1. Sc3CoPt2 (space group P4/mmm): r2SCAN magnetic moment per atom 0.15 Bohr magnetons per atom
2. orthorhombic LiPt$_{4}$Ni$_{2}$Pd$_{2}$ (space group Imm2, #44): HSE06 magnetic moment per atom 0.41 Bohr magnetons per atom
3. CrCoPt2 (space group P4/mmm), +1.5% biaxial strain in the (001) plane: HSE06 (remark: doubtful: the cells may be in different spin or electronic states, so their differences needn't come from the stated change) magnetic moment per atom 1.48 Bohr magnetons per atom
4. cubic Mn$_{3}$Se$_{4}$ (space group Fd$\bar{3}$m, #227): r2SCAN (remark: not the ground state) magnetic moment per atom 1.86 Bohr magnetons per atom